DFT results

DD-PBE0 on HSE06 geometries gives a defect pair of an Y substitutional on Al and an Al vacancy in aluminum nitride (charge -1, spin 1, about Cs symmetry, nucleus: N with 4 Al at 1.88 to 1.89 Å, 2.89 Å from the atom with the most spin, mean of 2 alike) an a_iso(¹⁴N) of 1.54 MHz, a ¹⁴N anisotropic hyperfine constant b (A∥ = a + 2b) of 0.93 MHz, a ¹⁴N nuclear quadrupole coupling constant of -0.08 MHz and an integrated spin magnetization in the atom's Voronoi volume of 0.030 electrons.
r2SCAN ΔSCF on r2SCAN+rVV10 geometries predicts that a C atom (in C6H15O3Ti; bonded to H, O and 2 C; one of 2 alike) of the adsorbed product of the step O-Ti(OiPr)3* + H2O → O-Ti(OH)(OiPr)2* + iPrOH (earlier: Ti(OiPr)4 binds at O-H and loses OiPr as iPrOH) on non-crystalline InGaZnO₄ carrying 6.9 OH per nm² of surface (coverage 0.86 per nm²) (remark: its lab check passed, but had no case like this; one small patch, and a learned potential made the glass; the surface is metastable, as it has a lower form; the product may have lower forms) has a C 1s BE (vs. E_vac of the adsorbate-free surface, one-point calibration to experiment) of 291.39 eV.
r2SCAN meta-GGA gives Si on Y's site next to a vacancy of O in cubic Y2O3 [Ia-3] (charge +2, C1 symmetry, local vibrational mode: the 4th highest of 4, mostly of atoms other than the defect's Si) a fraction of the mode's kinetic energy on an O atom 1.69 Å from the defect's Si (larger fraction of 2 such atoms) of 0.36, a fraction of the mode's kinetic energy on an O atom 1.68 Å from the defect's Si (larger fraction of 2 such atoms) of 0.27, a proportion of the vibrational mode's kinetic energy carried by an O neighbour 1.68 Å away from the Si of the defect (lesser share of 2 such neighbours) of 0.20, a fraction of the mode's kinetic energy localized on the defect's Si atom of 0.08 and a proportion of the vibrational mode's kinetic energy carried by an O neighbour 1.69 Å away from the Si of the defect (lesser share of 2 such neighbours) of 0.07.
r2SCAN with HSE06 band edges predicts that interstitial Cr in α-beryllium oxide (with the pure elements as reservoirs) (remark: a lower state may be missing; an unsure finite-size correction; not checked against measurements) has a defect formation energy at mid-gap of 9.54 eV and a stable charge state q at midgap EF of 2 e.
r2SCAN+rVV10 predicts that the clean Ag(111) surface after uptake of 3.5 Br atoms/nm² (0.86 nm² cell) has an average Bader charge, before surface modification, on surface Ag atoms that receive 1 added Br of -0.02 e, a mean atoms-in-molecules (AIM) Bader charge after the modification for surface Ag having 1 added Br in its coordination shell of 0.12 e, an average backbond length to Ag before the modification for surface Ag bound to 1 of the added Br (intact backbonds only) of 2.881 Å and a final mean length of surviving Ag–Ag back bonds at surface Ag coordinated by 1 added Br of 2.885 Å.
r2SCAN on HSE06 geometries predicts that a defect pair of a Hf substitutional on Zr and a La substitutional on Zr in monoclinic zirconia (charge 0, spin 1/2, about C1 symmetry, nucleus: Zr with 7 O at 2.01 to 2.35 Å, 2.12 Å from the atom with the most spin) (remark: a lower, rearranged state exists; the isotropic part lacks core polarization; in a test radical the isotropic part was over 25% off the all-electron value) has an axial hyperfine parameter b of ⁹¹Zr (defined by A∥ = a + 2b) of -1.04 MHz.
DD-PBE0 + transition-state theory with r2SCAN prefactors gives interstitial H in amorphous Al-Sn-Zn-O with an Al:Sn:Zn atomic ratio of 1:2:4 (mean over sites) (remark: a learned potential made the glass; not checked against measurements; in r2SCAN it would probably ionise first at some sites; leaves out hops that are too fast for the theory, which lowers the mean) a log10 of the jump rate in Hz at 100 °C, lowest-barrier H hop between metal neighbours, charge state -1 of 2.3, a log10 of the jump rate in Hz at 250 °C, lowest-barrier H hop between metal neighbours, charge state -1 of 5.4 and a log10 of the jump rate in Hz at 400 °C, lowest-barrier H hop between metal neighbours, charge state -1 of 7.1.
harmonic transition-state theory on RPBE//rev-vdW-DF2 gives the step CH₃CH₂OH* → CH₂CH₂OH* + H* on hfac-precovered Ru(0001) (1.3 hfac/nm²) (1.59 nm² cell, hfac: hexafluoroacetylacetonate) a decadic logarithm of the forward rate coefficient in s⁻¹ at 200 °C of 3.4, a decadic logarithm of the forward rate coefficient in s⁻¹ at 300 °C of 4.9, a decadic logarithm of the forward rate coefficient in s⁻¹ at 400 °C of 6.0 and a log10 of the reverse rate constant in s⁻¹ at 300 °C, per site at unit coverages of 6.9.
r2SCAN on HSE06 geometries predicts that a Hg substitutional in germanium (at the measured lattice, charge -1, spin 1/2, about Cs symmetry, nucleus: Ge with 4 Ge at 2.44 to 2.46 Å, 6.23 Å from the atom with the most spin, mean of 2 alike) (remark: probably depends on the cell's size; sensitive to the k-mesh) has an integrated spin magnetization in the atom's Voronoi volume of 0.029 electrons.
HSE06 on r2SCAN geometries gives an O atom (bonded to 1 In and 3 Ga; 2.98 Å from the defect) at an O vacancy with two H 4.0 and 5.8 Å away (charge +2; as one H on metal and a hydroxyl; the missing O was bonded to 3 Ga; the metals nearest to the vacant site are Ga at 2.1 Å, Ga at 2.2 Å, Ga at 2.6 Å, Ga at 2.8 Å and Ga at 3.0 Å) in amorphous In-Ga oxide (In:Ga = 1:5) (remark: such values missed their lab check; a learned potential made the glass; includes a lasting rearrangement of the glass) a C_Q(¹⁷O) of 3.32 MHz.
optB88-vdW on rev-vdW-DF2 geometries gives an ordered monolayer of the phosphonic acid C6H7O3P (R-PO(OH)2 → RPO3* + H2, R = phenyl) on bare Ni(111) (3.21 molecules per nm², 1 per cell) (remark: this kind of calculation missed its lab check; such changes were mostly too negative; noisy by about 0.05 eV) a work function difference (coated minus uncoated) of -1.22 eV.
r2SCAN ΔSCF on r2SCAN+rVV10 geometries predicts that a C atom (bonded to 3 H and O; one of 2 alike) of intact adsorbed SiMe2(OMe)2 on bare Cu(111) (coverage 1.14 per nm²) (remark: not checked against measurements) has an initial-state part of the C 1s shift (relative to C bonded to 3 H and O in gaseous SiMe2(OMe)2, after adding the adsorbate-free surface's work function) of 1.65 eV.
HSE06 (partly with r2SCAN force constants) + T-matrix predicts that a P substitutional on N in indium nitride (neutral) (remark: not checked against measurements) has a minimum resonant phonon-scattering frequency, sharp or broad, from the phase shifts δ(ω) of 2.4 THz.
rev-vdW-DF2 gives Al(CH3)2 adsorbed on Al/Ni-terminated NiAl(110) precovered with 3.2 CH2CHCH2 per nm² (0.94 nm² cell) a Bader net charge Q_ads of 0.38 e, an adsorption-induced work function change of 0.24 eV and a highest harmonic vibrational frequency of the adsorbate of 3032 1/cm.
HSE06 ΔSCF gives an In atom (bonded to 5 O at 2.02 to 2.20 Å; 2.9 Å from the defect's centre; 1.1 Å into the amorphous In3GaZn2O8 from the interface) at interstitial O (charge 0; 1.0 Å into the amorphous HfO2 from the interface) in a stack of a-HfO₂/a-In₃GaZn₂O₈ stack (remark: atoms' shifts narrowly missed their lab check; one small model of the interface) an In 3d binding energy shift relative to the average inside the defect-free amorphous In₃GaZn₂O₈ of -0.02 eV.
optB88-vdW//rev-vdW-DF2 predicts that the deposition of MoSi₂(s) from Mo(C₆H₆)₂(g) and 2 SiH₃N(CH₃)₂(g), releasing 2 C₆H₆(g), 2 CH₃NCH₂(g) and 4 H₂(g) (remark: this method missed its lab check, putting depositions too far uphill) has a ZPE-uncorrected reaction energy (electronic energies only) of -0.01 eV, a Gibbs reaction energy at 200 °C, all gases at 1 bar each of -3.46 eV, a Gibbs reaction energy at 300 °C, all gases at 1 bar each of -4.08 eV and a Gibbs reaction energy at 400 °C, all gases at 1 bar each of -4.71 eV.
r2SCAN+rVV10 predicts that the band of the scissor of NH2 bonded to Ga (4 modes per cell) at the reacting site before the step N-H* + HfCl4 → N-HfCl3* + HCl on GaN(10-10), with one NH2 on each top Ga and one H on each top N (1.0 nm² cell) has an intensity-weighted ⟨ν̃_harm⟩ of 1558 1/cm and a harmonic wavenumber after deuteration (H → D) of 1146 1/cm.
DFT-LDA gives magnesium and germanium co-doped GaN, rocksalt phase, at 25% and 25% of the cation sites, respectively (stress-free, one quasi-random Ga24Mg12Ge12N48 cell) (remark: the same calculation in HSE06 missed its lab check) a theoretical VBM–CBM gap (counting any defect levels) of 1.23 eV.
r2SCAN ΔSCF on r2SCAN+rVV10 geometries predicts that an N atom (in C6H17N3Zr; bonded to 2 C and Zr; accepting an H bond from O) of the adsorbed product of the step O-Zr(NMe2)3* + O → O-Zr(NMe2)2(NMeCH2)* + OH (earlier: Zr(NMe2)4 binds at O-H and loses NMe2 as HNMe2) on α-cristobalite SiO2(101) with 4.9 single silanols per nm² (coverage 0.61 per nm²) (remark: its lab check passed, but had no case like this; the product may have lower forms) has a N 1s BE (vs. E_vac of the adsorbate-free surface, one-point calibration to experiment) of 403.62 eV.
r2SCAN meta-GGA gives a Zn atom (bonded to 5 O; 3.80 Å from the defect) at an O vacancy with one H 2.8 Å away (charge -1; as H on metal; the missing O was bonded to 4 In; the metals nearest to the vacant site are In at 1.7 Å, In at 2.0 Å, In at 2.2 Å, In at 2.4 Å and Ga at 3.4 Å) in amorphous In-Ga-Zn oxide (In:Ga:Zn = 3:2:1) (remark: not checked against measurements; a learned potential made the glass; it may ionize in a larger cell; metals trap two of the electrons, and in HSE06 such forms are almost never as stable as charge +1; without the cell's charged background, about 0.2 eV higher per unit of positive charge; with the core hole its sign may differ) an initial-state Zn 1s binding energy relative to the average for zinc in the defect-free film of -0.02 eV and an initial-state ΔBE(Zn 1s) vs. the same atom without the defect of 0.20 eV.
TASK predicts that interstitial H near the interface of HfO2/SiO2 on Si(110) (1.2 Å into the Si from interface 1, the upper (110) face of Si against SiO2, bonded to 1 O at charge +1, bonded to 1 Si at charge -1) (remark: one site in one model; a metastable level in HSE06; its depth differs with its charge; the same calculation in HSE06 missed its lab check) has a defect level (+1/0) above EV of silicon of 0.60 eV and a defect level (0/-1) above EV of silicon of 0.46 eV.
DFT (PBEsol) gives the band of the skeletal bend at CH bonded to two C (mixed with the C-C stretch of CH bonded to two C; C-N stretch of NH bonded to C and Hf; the highest in wavenumber of 3 such; one mode per cell) at the reacting site after the step OH* + aniline → NHPh* + H2O on hydroxylated monoclinic HfO2(-111), with 2.3 terminal OH and 2.3 bridging OH per nm² (1.3 nm² cell) (remark: such values missed their lab check in r2SCAN+rVV10; the product may have lower forms) a harmonic frequency ω of 842 1/cm.
RPBE//rev-vdW-DF2 predicts that the reaction Ti(N(CH3)2)3Cp(g) + 2 SiH4(g) → TiSi2(s) + C2H4(g) + 3 HCN(g) + 6 CH4(g) (remark: this method missed its lab check, putting depositions too far uphill) has a ZPE-uncorrected reaction energy (electronic energies only) of -1.36 eV, a Gibbs reaction energy at 200 °C, all gases at 1 bar each of -6.32 eV, a Gibbs reaction energy at 300 °C, all gases at 1 bar each of -7.34 eV and a Gibbs reaction energy at 400 °C, all gases at 1 bar each of -8.34 eV.
B3LYP-D4/C-PCM predicts that the second transition state in the aqueous cleavage of the Ge-Ge bond of GeH3-GeH3 (a cluster model of germanium) by OH⁻ with N(CH3)4⁺ (3 further explicit waters, etchant at 1 mol/L, its parts already together, direct path with no adduct; at this point: H transfer) (remark: a structure keeps a stray imaginary mode) has a Ge–Ge distance to the leaving group of 4.177 Å and an abs(ν_imag) of 1343 1/cm.